compound, symmetry, theory, result
wolframite InTaO4, P2/c, r²SCAN, "rms displacement at 298 K (In, a) 0.064 Å; rms displacement at 298 K (In, b) 0.067 Å; rms displacement at 298 K (In, c) 0.063 Å; rms displacement at 298 K (Ta, a) 0.059 Å; rms displacement at 298 K (Ta, b) 0.058 Å; rms displacement at 298 K (Ta, c) 0.056 Å"
RbGdTe4, P4/nbm, r2SCAN+rVV10, "rms displacement at 298 K (Rb, c) 0.147 Å; rms displacement at 298 K (Rb, perpendicular to c) 0.164 Å; rms displacement at 298 K (Gd, c) 0.142 Å; rms displacement at 298 K (Gd, perpendicular to c) 0.099 Å; rms displacement at 298 K (Te, c) 0.147 Å; rms displacement at 298 K (Te, perpendicular to c) 0.111 Å"